Relaxed structures from a DFT study of Si3Ge (P-4m2) with Ga on 1.56% of the Ge sites (1.9×10²⁰ cm⁻³); ordered alloy, periodic array of neutral dopants, at the undoped r2SCAN lattice

They can include metastable forms, forms that only their symmetry keeps from distorting, and reference structures, such as a clean host or a free molecule. Many lattices were held, and may come from another functional.

A doped cell (1 Ga, 63 Ge and 192 Si atoms), relaxed in r2SCAN on the undoped crystal's lattice:
256
Lattice="0 15.5421 10.9852 15.5421 0 -10.9852 0 15.5421 -10.9852" pbc="T T T"
Si 13.612 13.589 -19.224
Si 13.601 15.542 -17.89
Ge 11.654 11.652 -16.473
Ge 11.661 15.542 -16.482
Si 11.654 9.711 -15.071
Si 7.771 13.6 -15.075
Si 11.656 13.6 -15.077
Si 7.771 17.484 -15.075
Si 11.656 17.484 -15.077
Si 11.654 21.373 -15.071
Si 13.6 5.822 -13.728
Si 9.712 9.712 -13.73
Si 13.599 9.713 -13.73
Si 5.827 13.601 -13.731
Si 9.714 13.6 -13.731
Si 13.6 13.599 -13.733
Si 9.714 17.484 -13.731
Si 13.6 17.485 -13.733
Si 13.599 21.372 -13.73
Si 13.6 7.769 -12.387
Si 9.713 11.656 -12.387
Si 13.599 11.657 -12.388
Si 5.832 15.542 -12.383
Si 9.718 15.542 -12.387
Si 13.601 15.542 -12.389
Si 9.713 19.428 -12.387
Si 13.599 19.427 -12.388
Si 13.6 23.315 -12.388
Ge 11.661 3.881 -10.985
Ge 7.771 7.771 -10.985
Ge 11.657 7.769 -10.985
Ge 3.881 11.661 -10.985
Ge 7.769 11.657 -10.985
Ge 11.656 11.656 -10.985
Ge 3.879 15.542 -11.001
Ge 7.776 15.542 -10.987
Ge 11.661 15.542 -10.985
Ge 7.769 19.427 -10.985
Ge 11.656 19.428 -10.985
Ge 11.657 23.315 -10.985
Si 11.666 1.936 -9.584
Si 7.773 5.829 -9.583
Si 11.658 5.825 -9.583
Si 3.884 9.717 -9.583
Si 7.77 9.713 -9.583
Si 11.656 9.713 -9.583
Si 0 13.615 -9.587
Si 3.876 13.606 -9.584
Si 7.769 13.6 -9.583
Si 11.657 13.599 -9.582
Si 0 17.469 -9.587
Si 3.876 17.478 -9.584
Si 7.769 17.484 -9.583
Si 11.657 17.485 -9.582
Si 3.884 21.367 -9.583
Si 7.77 21.371 -9.583
Si 11.656 21.372 -9.583
Si 7.773 25.255 -9.583
Si 11.658 25.259 -9.583
Si 11.666 29.148 -9.584
Si 9.72 1.942 -8.243
Si 13.612 1.953 -8.239
Si 5.83 5.83 -8.241
Si 9.715 5.827 -8.239
Si 13.601 5.827 -8.239
Si 1.941 9.715 -8.239
Si 5.827 9.715 -8.239
Si 9.712 9.712 -8.241
Si 13.6 9.714 -8.239
Si 1.931 13.589 -8.239
Si 5.822 13.6 -8.243
Si 9.713 13.599 -8.24
Si 13.599 13.6 -8.237
Si 1.931 17.495 -8.239
Si 5.822 17.484 -8.243
Si 9.713 17.485 -8.24
Si 13.599 17.485 -8.237
Si 5.827 21.369 -8.239
Si 9.712 21.372 -8.241
Si 13.6 21.37 -8.239
Si 9.715 25.257 -8.239
Si 13.601 25.257 -8.239
Si 9.715 3.883 -6.896
Si 13.593 3.886 -6.891
Si 5.827 7.772 -6.895
Si 9.715 7.77 -6.895
Si 13.6 7.771 -6.896
Si 1.949 11.656 -6.891
Si 5.827 11.659 -6.896
Si 9.711 11.654 -6.899
Si 13.6 11.656 -6.894
Si 1.941 15.542 -6.904
Si 5.826 15.542 -6.897
Si 9.713 15.542 -6.896
Si 13.6 15.542 -6.892
Si 1.949 19.428 -6.891
Si 5.827 19.426 -6.896
Si 9.711 19.43 -6.899
Si 13.6 19.428 -6.894
Si 5.827 23.312 -6.895
Si 9.715 23.314 -6.895
Si 13.6 23.313 -6.896
Si 9.715 27.201 -6.896
Si 13.593 27.198 -6.891
Ge 7.773 0 -5.494
Ge 3.89 3.888 -5.498
Ge 7.772 3.884 -5.494
Ge 11.654 3.89 -5.488
Ge 0 7.77 -5.492
Ge 3.884 7.77 -5.492
Ge 7.771 7.771 -5.493
Ge 11.658 7.772 -5.492
Ge 0 11.655 -5.495
Ge 3.888 11.652 -5.488
Ge 7.77 11.658 -5.494
Ge 11.652 11.654 -5.498
Ge 0 15.542 -5.498
Ge 3.881 15.542 -5.496
Ge 7.77 15.542 -5.494
Ge 11.655 15.542 -5.491
Ge 0 19.429 -5.495
Ge 3.888 19.432 -5.488
Ge 7.77 19.426 -5.494
Ge 11.652 19.43 -5.498
Ge 3.884 23.314 -5.492
Ge 7.771 23.313 -5.493
Ge 11.658 23.313 -5.492
Ge 7.772 27.2 -5.494
Si 3.886 1.949 -4.095
Si 0 5.826 -4.088
Si 3.883 5.827 -4.09
Si 7.77 5.827 -4.091
Si 0 9.713 -4.089
Si 3.888 9.711 -4.086
Si 7.772 9.715 -4.091
Si 11.659 9.715 -4.09
Si 0 13.6 -4.093
Si 3.886 13.6 -4.091
Si 7.771 13.6 -4.089
Si 11.656 13.593 -4.095
Si 0 17.484 -4.093
Si 3.886 17.484 -4.091
Si 7.771 17.484 -4.089
Si 11.656 17.491 -4.095
Si 0 21.371 -4.089
Si 3.888 21.373 -4.086
Si 7.772 21.37 -4.091
Si 11.659 21.369 -4.09
Si 0 25.258 -4.088
Si 3.883 25.258 -4.09
Si 7.77 25.257 -4.091
Si 3.886 29.135 -4.095
Si 1.953 1.931 -2.746
Si 5.827 1.941 -2.746
Si 1.942 5.822 -2.742
Si 5.827 5.827 -2.747
Si 9.712 5.83 -2.744
Si 1.943 9.713 -2.745
Si 5.83 9.712 -2.744
Si 9.715 9.715 -2.747
Si 13.6 9.72 -2.742
Si 1.943 13.599 -2.748
Si 5.828 13.6 -2.746
Si 9.715 13.601 -2.746
Si 13.589 13.612 -2.746
Si 1.943 17.485 -2.748
Si 5.828 17.484 -2.746
Si 9.715 17.483 -2.746
Si 13.589 17.473 -2.746
Si 1.943 21.372 -2.745
Si 5.83 21.372 -2.744
Si 9.715 21.369 -2.747
Si 1.942 25.262 -2.742
Si 5.827 25.257 -2.747
Si 1.936 3.876 -1.401
Si 5.825 3.884 -1.402
Si 1.942 7.769 -1.402
Si 5.829 7.77 -1.402
Si 9.713 7.773 -1.402
Si 1.943 11.657 -1.403
Si 5.829 11.656 -1.402
Si 9.717 11.658 -1.402
Si 13.606 11.666 -1.401
Si 1.941 15.542 -1.404
Si 5.824 15.542 -1.401
Si 9.71 15.542 -1.398
Si 13.615 15.542 -1.398
Si 1.943 19.427 -1.403
Si 5.829 19.428 -1.402
Si 9.717 19.426 -1.402
Si 13.606 19.418 -1.401
Si 1.942 23.315 -1.402
Si 5.829 23.315 -1.402
Si 9.713 23.312 -1.402
Si 1.936 27.208 -1.401
Si 5.825 27.2 -1.402
Ga 0 0 0
Ge 0 3.879 0.016
Ge 3.881 3.881 0
Ge 0 7.776 0.001
Ge 3.885 7.769 0
Ge 7.771 7.771 0
Ge 0 11.661 0
Ge 3.886 11.656 0
Ge 7.773 11.657 0
Ge 11.661 11.661 0
Ge 0 15.542 0
Ge 3.881 15.542 0
Ge 7.766 15.542 -0.001
Ge 11.663 15.542 -0.016
Ge 0 19.423 0
Ge 3.886 19.428 0
Ge 7.773 19.427 0
Ge 0 23.308 0.001
Ge 3.885 23.315 0
Ge 0 27.205 0.016
Si 0 5.832 1.398
Si 0 9.718 1.401
Si 3.886 9.713 1.402
Si 0 13.601 1.404
Si 3.885 13.599 1.403
Si 7.773 13.6 1.402
Si 0 17.483 1.404
Si 3.885 17.485 1.403
Si 7.773 17.484 1.402
Si 0 21.366 1.401
Si 3.886 21.372 1.402
Si 0 25.252 1.398
Si 1.941 5.827 2.746
Si 1.942 9.714 2.746
Si 5.83 9.712 2.744
Si 1.943 13.6 2.748
Si 5.83 13.599 2.745
Si 9.72 13.6 2.742
Si 1.943 17.485 2.748
Si 5.83 17.485 2.745
Si 1.942 21.37 2.746
Si 1.942 7.771 4.089
Si 1.942 11.656 4.091
Si 5.831 11.654 4.086
Si 1.942 15.542 4.093
Si 5.829 15.542 4.089
Si 9.716 15.542 4.088
Si 1.942 19.428 4.091
Si 5.831 19.43 4.086
Si 1.942 23.313 4.089
Ge 0 7.773 5.494
Ge 0 11.661 5.496
Ge 3.89 11.654 5.488
Ge 0 15.542 5.498
Ge 3.887 15.542 5.495
Ge 0 19.424 5.496
Si 0 13.601 6.904
Si 0 17.483 6.904
Si 1.953 13.612 8.239
Si 1.927 15.542 9.587
